cubic CuPdPt6 in #225 was studied in DFT (r2SCAN), where its average QTAIM charge of Pd equals 0.19 e, its average QTAIM charge of Pt equals -0.11 e and its average QTAIM charge of Cu equals 0.50 e. Within r²SCAN+U, monoclinic BaCuO5Os in #15 is found to have an average QTAIM charge of Ba of 1.65 e, an average QTAIM charge of Cu of 0.92 e, an average QTAIM charge of Os of 2.69 e and an average QTAIM charge of O of -1.05 e. hexagonal Fe3Si2Sr in #194 was studied in DFT (r2SCAN), where its average QTAIM charge of Sr equals 1.35 e, its average QTAIM charge of Fe equals -0.10 e and its average QTAIM charge of Si equals -0.53 e. cubic LaNi4Y in #216 was studied in DFT (r2SCAN), where its average QTAIM charge of La equals 1.08 e, its average QTAIM charge of Y equals 1.50 e and its average QTAIM charge of Ni equals -0.64 e.